Calculated properties

Task: estimate the r²SCAN+rVV10//rev-vdW-DF2 result for dissociation of adsorbed C2H2 into 2 adsorbed CH on Rh(111) at a B precoverage of 23.8 nm⁻² (slab cell with a surface area of 1.01 nm²) (remark: the same calculation in rev-vdW-DF2 missed its lab check on clean surfaces' barriers; the layer has a lower arrangement that the search missed; the surface itself rearranges; counts from the reactant's rearranged layer; the top may be too high, as its layer is in a higher form than the reactant's; the slab's lower magnetic state isn't used; the clean surface's value is doubtful).
Answer: E_TS(covered) − E_TS(clean), both relative to the gas phase 0.02 eV

Task: estimate the optB88-vdW//rev-vdW-DF2 result for the decomposition of Si2H6* to SiH3SiH2* + H* over silicon-terminated tetragonal MoSi2(112) with preadsorbed oxygen (12.1 atoms/nm²) (slab cell with a surface area of 1.24 nm²) (remark: the same calculation in rev-vdW-DF2 missed its lab check on clean surfaces' barriers; the layer has a lower arrangement that the search missed; the surface itself rearranges; may include a further rebuilding of the surface; it binds differently on the clean surface).
Answer: E_TS(covered) − E_TS(clean), both relative to the gas phase 0.48 eV

Q: What does r²SCAN+rVV10//rev-vdW-DF2 give for the reaction Ru(Cp)* → Ru(cyclo[CCHCHCHCH])* + H* on Ru(0001) precovered with 3.9 CN per nm² (slab cell with a surface area of 1.02 nm²) (remark: the same calculation in rev-vdW-DF2 missed its lab check on clean surfaces' barriers; it binds differently on the clean surface)?
A: The E_TS(covered) − E_TS(clean), both relative to the gas phase is -0.20 eV.

Task: estimate the r²SCAN+rVV10//rev-vdW-DF2 result for the reaction Al(C2H5)3* → Al(C2H5)2* + C2H5* on Al-terminated θ-CuAl2(001) precovered with 6.2 C2H5 per nm² (1.46 nm² cell) (remark: the same calculation in rev-vdW-DF2 missed its lab check on clean surfaces' barriers; the surface itself rearranges; the layer rearranges into a higher form than its reference, and a lower one may exist; it binds differently on the clean surface).
Answer: E_TS(covered) − E_TS(clean), both relative to the gas phase 2.39 eV